Hf3TiS8 in P-3m1
functional: rev-vdW-DF2
remark: doubtful: it includes the strain energy of another functional's geometry
heat of formation: -1.72 eV atom⁻¹

triclinic Be$_{4}$Br$_{3}$I$_{5}$ in P1, -1% (001) biaxial strain
functional: PBE+D3(BJ)
remark: doubtful
hole effective mass (harmonic mean over directions): 2.561 m_0

Hf5NbC3N3 in P3m1, -0.5% biaxial strain in the (0001) plane
functional: CHGNet 0.3.0 (machine-learned potential)
average volume per atom: 11.9 Å³ per atom

cubic C$_{2}$TaW in Fd$\bar{3}$m
functional: PET-OMAD-S (machine-learned potential)
energy relative to the R$\bar{3}$m ordering: 0.210 meV atom⁻¹

tetragonal NiPt$_{6}$Si in P4/mmm
functional: MACE-MPA-0 (machine-learned potential)
G$_{VRH}$: 62.46 GPa
aggregate Young's modulus Y (VRH): 172.5 GPa
highest Γ-point phonon frequency of the simulation cell: 209.4 cm^-1

monoclinic Hg$_{2}$O$_{5}$PbZn$_{2}$ in C2/m
functional: PBEsol
remark: doubtful: the gap is so narrow that the bands may be crossed or inverted
calculated minimum direct band gap: 1.087 eV

Au2VCS in P-6m2
functional: SevenNet-0 (machine-learned potential)
remark: doubtful: it relaxed to a cell whose proportions differ from the given one's by over 8%; without LO-TO splitting
highest Γ-point phonon frequency: 503 cm^-1

indium antimonide, freestanding sheet
functional: LDA
remark: doubtful
density of electronic states g(E) within roughly 0.2 eV on either side of the Fermi level: 0.453 states/eV per atom